Calculated properties

vdW-DF3-opt1 run on GeSi4C4Sn [#8] finished: electronic density of states near the Fermi level (within about 0.2 eV) = 0.082 states/eV per atom
r2SCAN run on intermetallic Ba3Sr5Mg [#44], +0.75% biaxial strain in the (010) plane finished: electronic density of states near the Fermi level (within about 0.2 eV) = 1.063 states/eV per atom, ΔE vs. the undeformed cell = 0.299 meV/atom, average in-plane normal stress (+ tensile, − compressive) = 0.134 GPa
r2SCAN run on Li7Ni2 [P-31m], on the lattice of Li7Au2 finished: electronic density of states near the Fermi level (within about 0.2 eV) = 0.620 states/eV per atom
r²SCAN+SOC run on Zr3Ru3GeSi2 [#189] finished: electronic density of states near the Fermi level (within about 0.2 eV) = 0.448 states/eV per atom